V2Pd4Au3 (space group C2/m); DFT (r2SCAN); resistivity times mean free path along worst axis 31.3 ×10⁻¹⁶ Ω m²
Ra$_{4}$Cu$_{2}$O$_{4}$IBr (space group P2/m); r²SCAN+rVV10; mean Bader basin volume (Ra) 32.1 Å³; mean Bader basin volume (Cu) 26.2 Å³; mean Bader basin volume (O) 18.0 Å³; mean Bader basin volume (I) 49.3 Å³; mean Bader basin volume (Br) 42.6 Å³
La$_{3}$RuAl$_{3}$Ge$_{2}$ (space group P$\bar{6}$2m); DFT (r2SCAN); resistivity times mean free path along worst axis 36.5 ×10⁻¹⁶ Ω m²
AgAu(CN)4 (space group P2/c); DFT (r2SCAN); electrons per atom (filled shells, Ag 4d) 9.8; band centre from the valence band top (filled shells, Ag 4d) -1.05 eV; electrons per atom (filled shells, Au 5d) 9.0; band centre from the valence band top (filled shells, Au 5d) -5.63 eV; electrons per atom (filled shells, C 2p) 2.6; band centre from the valence band top (filled shells, C 2p) -3.97 eV